Formula & Symmetry & Method & Remark & Energy of formation [eV per atom] \\
\hline
Ga2In2PSb3 & No. 156 & PET-MAD-S 1.6 (machine-learned potential) & - & -0.24 \\
HfHgLaAs3 & No. 11 & TM & doubtful: it includes the strain energy of another functional's geometry & -0.84 \\
HgZnSe2 & No. 65 & PET-MAD-S 1.6 (machine-learned potential) & - & -0.50 \\
PdTaHfSb3 & No. 24 & DFT (LDA) & - & -0.35 \\
BiIn2LiS2 & No. 119 & DFT-HSE06 & doubtful: it includes the strain energy of another functional's geometry & -0.61 \\
Ta4CN & P-3m1 & SevenNet-l3i5 (machine-learned potential) & - & -0.72 \\
Ca2Sr2SiGeO8 & No. 5 & DFT-r2SCAN & - & -3.01 \\
SnCdNaK & No. 216 & r2SCAN+D3(BJ) & - & -0.22 \\